Compound	System	Method	Remark	Result
otherwise clean Si(001)-2×1	reaction Br* + H* → HBr(g) (recombinative desorption) at neighbouring atoms of two dimers in one row (Si-Br and Si-H), 2.36 nm² cell	r2SCAN+rVV10	this method missed its lab check on barriers; no saddle was found; the reference surface relaxed to a lower form	activation energy E_a 2.86 eV
amorphous SiO₂ with 4.1 OH groups per square nanometer	reaction O-H* + O-W(NtBu)2(NMe2)* → (O)2W(NtBu)2* + HNMe2 (later ligand exchange; following O-H* + W(NtBu)2(NMe2)2 → O-W(NtBu)2(NMe2)* + HNMe2; the grafted W is bonded to one O of the surface), A = 1.45 nm² per surface cell	ωB97M-V//r2SCAN+rVV10	r2SCAN+rVV10 missed its lab check on barriers; may be largely strain; one patch of a glass that a learned potential made	activation energy E_a 0.72 eV; reverse barrier from the adsorbed products 0.84 eV; overall activation energy, largest rise from any state to a later one, with desorption included 0.84 eV